First-principles data

Formula & Symmetry & Method & Electron mobility (μ$_e$) in the PD [cm²/Vs] & Photodiode hole mobility μ$_h$ [cm²/Vs] \\
\hline
Ba6Y2Al4O15 & P2/c & AMSET (on r2SCAN's bands) & 18.7 & 1.6 \\
MgAl$_2$S$_4$ & R$\bar{3}$m, #166 & AMSET (on r2SCAN's bands) & 59.8 & 6.1 \\